Simulation summary

Mn$_{2}$VPO$_{7}$ in Cm, No. 8; PET-OMat-S (machine-learned potential); ΔH$_{mix}$ relative to Mn$_{2}$V$_{2}$O$_{7}$ (C2/m) and Mn$_{2}$P$_{2}$O$_{7}$ (C2/m): -9.196 meV/atom